## monoclinic ZrO2 [P21/c], Nb on Zr's site next to Sr on Zr's site, charge 0, spin 1/2, about C1 symmetry, nucleus: O with 1 O at 2.09 Å and 4 Zr at 2.21 to 2.48 Å, 2.09 Å from the atom with the most spin
DD-PBE0 on HSE06 geometries results
remark: this charge is never the stable one
Fermi contact hyperfine coupling a_iso of ¹⁷O: -74.2 MHz
anisotropic ¹⁷O hyperfine coupling constant b (A∥ = a + 2b): -70.6 MHz
quadrupolar coupling constant χ of oxygen-17: -6.59 MHz
Voronoi spin population of the atom: 0.435 electrons

## hafnon (hafnium orthosilicate), nearest-neighbor V_{O}–La_{Hf} pair, charge -2, spin 1/2, about Cs symmetry, nucleus: O with 1 Si at 1.60 Å, 1 Hf at 2.06 Å and 1 La at 2.62 Å, 4.63 Å from the atom with the most spin
hybrid DFT (HSE06) results
Fermi contact hyperfine coupling a_iso of ¹⁷O: -7.42 MHz
anisotropic ¹⁷O hyperfine coupling constant b (A∥ = a + 2b): -0.79 MHz
quadrupolar coupling constant χ of oxygen-17: -3.58 MHz
η_EFG: 0.04
Voronoi spin population of the atom: 0.007 electrons
site-projected net spin of s character (PAW sphere): 0.001 electrons